First-principles data

cleavage of the Si-N bond in Si(NH$_2$)$_3$-N(SiH$_3$)$_2$ (Si3N4 cluster model) by aqueous HF in the presence of acetic acid, 3 more waters included explicitly, 1 mol dm⁻³ etchant with its components already associated, proceeds associatively / PBE0-D3(BJ)/SMD//B3LYP-D4 (remark: this method missed its lab check) / Gibbs energy of the fourth intermediate relative to the separated reactants (adduct, 25 °C): -57.9 kJ/mol / Gibbs energy of the fifth transition state relative to the separated reactants (H transfer, 25 °C): -41.6 kJ/mol / Gibbs energy of the fifth intermediate relative to the separated reactants (adduct, 25 °C): -50.4 kJ/mol / Gibbs energy of the sixth transition state relative to the separated reactants (Si-N breaks, 25 °C): -30.3 kJ/mol / Gibbs energy of the product complex relative to the separated reactants (25 °C): -109.2 kJ/mol
neighbouring upper- and lower-sublayer Se vacancies in free-standing monolayer 1T-PtSe$_2$ / r²SCAN+rVV10+SOC (remark: an unsure charge correction; such values missed their lab check) / transition level above valence band (+2/+1): -0.78 eV / transition level below conduction band (+2/+1): 2.18 eV / transition level relative to the vacuum level (+2/+1): -6.53 eV
elementary step CH$_2$C(CH)CH$_2$* + * → CH$_2$C(C)CH$_2$* + H* on tetragonal MoSi$_2$(112) with Si termination / harmonic transition-state theory on rev-vdW-DF2 (remark: this method missed its lab check on barriers) / log10 of the forward rate constant in s⁻¹ (200 °C): 1.9 / log10 of the forward rate constant in s⁻¹ (300 °C): 4.0 / log10 of the forward rate constant in s⁻¹ (400 °C): 5.5 / log10 of the backward rate constant in s⁻¹ (300 °C, per site at unit coverages): 1.9
180° DW on (31$\bar{4}$0) in wurtzite-type InN, array of kinks spaced 3.5 cells apart on an IDB*, wall moves as the kinks move, -2% equibiaxial strain in the (0001) plane / PBEsol (remark: not checked against measurements; one structure has almost no gap) / wall energy: 255.8 mJ/m² / barrier for the whole wall to move one step: 123.1 mJ/m²
AsH$_3$ adsorbed on germanium (100)-(2×1) terminated with one H per dimer atom, intact molecule, surface coverage 0.78 nm^-2 / ωB97M-V//r²SCAN+rVV10 (remark: not checked against measurements) / adsorption energy (negative if bound): -0.27 eV
h-BN [P63/mmc], vanadium (V, which isn't a vacancy) on B's site / HSE06 (remark: less sure for a partly filled d or f shell; the host's gap may be too narrow; this method missed its lab check) / transition level above valence band (+1/0): 2.02 eV / transition level below conduction band (+1/0): 3.49 eV / transition level above valence band (0/-1): 4.59 eV / transition level below conduction band (0/-1): 0.92 eV
gaseous In(Me-amd), name: (N,N'-dimethylacetamidinato)indium / ωB97M-V//ωB97X-D3(BJ) / change in the cation's energy on relaxing from the neutral's geometry: -0.29 eV
ZnInGaO4 [R3m], Al on In's site, ordered model, neutral, 1e20 defects/cm³, averaged over directions / PBEsol (partly with r²SCAN force constants) + T-matrix and Boltzmann transport (remark: the same calculation in r2SCAN missed its lab check; the real, disordered material conducts heat much less well) / lattice thermal conductivity at 300 K (with only the defect's mass change): 21.7 W/(m K) / lattice thermal conductivity at 300 K (with only the defect's force-constant change): 22.5 W/(m K)
MgF2(110), reaction Mg* + 2 F* + 2 HBr(g) → Mg vacancy + MgBr2(g) + 2 HF(g) at a top Mg atom (originally bonded to 5 F), 1.58 nm² cell / ωB97M-V//r²SCAN+rVV10 (remark: r2SCAN+rVV10 missed its lab check on which materials etch) / overall reaction energy per atom removed: 5.35 eV
rearranged form of fluorinated β-Ga2O3(010), with terminal F and bridging F, after replacing 4.4 O per nm² by 2 F each, 1.37 nm² surface cell / HSE06//r²SCAN+rVV10 (remark: a rebuilt layer, which a real surface needn't reach) / shift of the vacuum level from the unmodified surface (against the potential deep in the slab): 0.23 eV
added nitrogen atom in amorphous Ru$_{50}$Ta$_{50}$, average over simulation cells / r²SCAN (remark: not checked against measurements; a learned potential made the glass) / zero-point correction to the solution energy at the most stable site (from N2 gas): 0.02 eV / zero-point correction to the activation energy of permeation (from N2 gas): 0.00 eV / zero-point correction to the activation energy of diffusion: -0.02 eV
an isolated pair of neutral C and P atoms, lowest electronic state found, relative to the separate atoms / scalar-relativistic r²SCAN (remark: not checked against measurements) / interaction energy (0.07 Å apart): 11622.8 eV / interaction energy (0.1 Å apart): 6894.2 eV / interaction energy (0.125 Å apart): 4847.3 eV / interaction energy (0.15 Å apart): 3588.3 eV / interaction energy (0.2 Å apart): 2182.1 eV / interaction energy (0.25 Å apart): 1431.2 eV
Al$_3$Ti [I4/mmm, no. 139], interstitial C diffusion, fastest diffusion direction, nearly isotropic, p(CH$_4$) = p(H$_2$) = 1 bar, assuming a dilute solution and no compound formation / r²SCAN+rVV10 + harmonic transition-state theory on rescaled r²SCAN geometries and vibrations (remark: not checked against measurements; beyond the dilute limit, so only a formal value) / log10 of the permeability in atoms/(m s) (800 °C): 12.4
the gas-phase reaction Al(CH3CH(CH2)CH3)2(EtCp) → Al(CH3CH(CH2)CH3)(EtCp)(CH3) + CH3CHCH2 / r²SCAN-D4//PBE0-D3(BJ) (remark: the same calculation in ωB97M-V missed its lab check on main-group barriers; a bond opens before this saddle, over an unknown barrier) / activation enthalpy at 298 K (one step): 158.7 kJ/mol
P4mm KNbO$_3$(001) ferroelectric capacitor with SrO-terminated SrNbO$_3$(001) top and bottom electrodes in short circuit, 17 cation planes thick, ending in NbO2, cubic perovskite SrNbO3 strained to fit the film, abrupt single-domain model, planes counted from the interface that the polarization points away from / r²SCAN+rVV10 (remark: not checked against measurements) / out-of-plane polar cation-anion offset in cation plane 1: 0.26 Å / out-of-plane polar cation-anion offset in cation plane 2: 0.21 Å / out-of-plane polar cation-anion offset in cation plane 3: 0.20 Å / out-of-plane polar cation-anion offset in cation plane 4: 0.11 Å / out-of-plane polar cation-anion offset in cation plane 5: 0.16 Å / out-of-plane polar cation-anion offset in cation plane 6: 0.09 Å
gas-phase reaction CH3CH2SH + Si(CH3)(OSiH3)3 → CH4 + Si(OSiH3)3(SCH2CH3), second reactant: a molecular model of a methyl; surface modeled: a low-k organosilicate / r²SCAN-D4//ωB97X-D3(BJ) (remark: not checked against measurements) / activation enthalpy at 298 K (from separated reactants, singlet path): 201.8 kJ/mol
diffusion of the As interstitial or interstitialcy along the Σ13 (510)[001] symmetric tilt grain boundary in diamond-cubic Si, q = 0 e / DD-PBE0 (remark: not checked against measurements) / migration barrier (along [001]): 1.24 eV / migration barrier (along [1-50]): 1.36 eV / migration barrier in the easiest direction minus the bulk's: 1.03 eV / migration barrier in the easiest direction minus the bulk's, plus the segregation energy: -1.06 eV
the reaction H2* → 2 H* on Si-terminated CoSi2(111) / RPBE//rev-vdW-DF2 (remark: not checked against measurements) / reaction energy (each species adsorbed separately): -0.55 eV
breaking of the Ge-O bond in a cluster model of GeO$_2$, GeCl$_3$-OGeH$_3$, on reaction with F⁻ in the aqueous phase, 3 extra explicit H2O, [etchant] = 1 M, associative alternative to the lowest pathway found / ωB97M-V/SMD//B3LYP-D4 (remark: this method missed its lab check) / Gibbs energy barrier at 25 °C (largest rise from the reactants or any minimum reached first): 49.7 kJ/mol
R-stacked bilayer WS$_2$ sliding from the AbA BcB to the AbA CaC configuration, with +2% biaxial strain applied, stacking notation starts at the bottom, capitals mark anions / HSE06-D3(BJ) on r²SCAN+rVV10 geometries (remark: not checked against measurements) / change in the electrostatic potential step (vacuum above minus below): 106.6 mV / switchable 2D polarization (half the magnitude of the change in the vertical dipole per area): 0.472 pC/m
gaseous WO2Cl / PBE0-D3(BJ) / dipole moment: 2.36 D / HOMO energy: -7.91 eV / theoretical HOMO-LUMO gap: 4.00 eV / zero-point energy: 18.5 kJ/mol / standard entropy at 298 K: 328 J/(mol K)
STHs (O-O peroxide defect, q = +2) in a-In-Zn-O (In/Zn = 1/5), within a few Å of an O site at E$_V$, original Zn–O bond distances 1.88/2.01/2.06/2.09 Å / HSE06 (relaxed in HSE06) (remark: a learned potential made the glass; not checked against measurements, and a related check on crystals missed; one site in one model) / effective correlation energy U: -0.56 eV
V_O defect in the interface region of a-ZrO$_2$ on a-Al$_2$O$_3$, 1.7 Å from interface 2 in a-ZrO$_2$, coordinated by 1 Al and 2 Zr / HSE06 (remark: one site in one model) / net spin moment (charge state 0): 0.00 μB / shortest distance across the vacancy, Al-Zr (charge state 0): 3.03 Å
reaction Al(CH3)3* → Al(CH3)2* + CH3* on Al-terminated RuAl(100) precovered with 2.5 acac per nm², 1.61 nm² cell, acac: acetylacetonate / harmonic transition-state theory on optB88-vdW//rev-vdW-DF2 (remark: the same calculation in rev-vdW-DF2 missed its lab check on clean surfaces' barriers; may be too fast, as any rise to the separated fragments isn't counted) / log10 of the forward rate constant in s⁻¹ (200 °C): -4.7 / log10 of the forward rate constant in s⁻¹ (300 °C): -1.8 / log10 of the forward rate constant in s⁻¹ (400 °C): 0.3 / log10 of the reaction probability per collision from the gas (300 °C, if the layer doesn't block it): -5.8